Simulation summary

Formula	Symmetry	System	Functional	Remark	Result
alpha-aluminium oxide	R$\bar{3}$c	Mn substitutional on Al (MnAl), in its lowest form at each charge	HSE06	the supercell may bias an open shell's anisotropy; not checked against measurements	slope of the defect formation energy versus biaxial strain in the (001) plane (tensile positive) for charge state 0 -106 meV/%; strain derivative of the defect formation energy for uniaxial stress along [100] (tensile strain positive), charge state 0, minimum over defect orientations -60 meV/%; strain derivative of the defect formation energy for uniaxial stress along [100] (tensile strain positive), charge state 0, maximum over defect orientations -8 meV/%
otherwise H-covered germanium(001)-2×1, strained by −3.0% in-plane	-	reaction Cl* + H* → HCl(g) (recombinative desorption; both atoms leave one Ge atom) with both atoms from the first of two neighbouring top atoms that aren't dimerised (GeH-Cl and GeH-H), 2.41 nm² cell	ωB97M-V//r²SCAN+rVV10 with a CCSD(T) cluster correction	not checked against measurements	reaction energy with products at infinite separation 1.55 eV; ΔE$_r$ to the adsorbed product state, prior to desorption 1.35 eV; desorption energy of the volatile product 0.19 eV